Computed values

Sn2ZnMgSe4 (Pm, no. 6), 1 + 1 superlattice; PBE; electron effective mass: 0.28 mₑ
AlKF4 (I-4m2, no. 119); rSCAN; electron effective mass: 0.58 mₑ
NbTaAg2O6 (R32, no. 155), 2 + 2 superlattice; LAK; electron effective mass: 0.51 mₑ
AlBNP (P3m1); RPBE; electron effective mass: 0.28 mₑ
CuAu-ordered AlGaAs2 (P-4m2); optB88-vdW; electron effective mass: 0.08 mₑ
SnTiZrHfO8 (C222, no. 21), 2 + 2 superlattice; PBEsol; electron effective mass: 1.96 mₑ
AlYO3 (R-3c, no. 167); BLYP; electron effective mass: 1.17 mₑ
Mg2PI (R3m, no. 160); GLLB-SC; electron effective mass: 0.24 mₑ
SiSe2 (I-42d, no. 122); revPBE; electron effective mass: 0.53 mₑ
Al2YLaO6 (R32, no. 155), 1 + 1 superlattice; PBEsol (remark: doubtful); electron effective mass: 1.25 mₑ
HgZnSSe (P3m1); SCAN; electron effective mass: 0.06 mₑ
Zn4Se2TeS (Pm, no. 6), 1 + 1 superlattice; WC; electron effective mass: 0.11 mₑ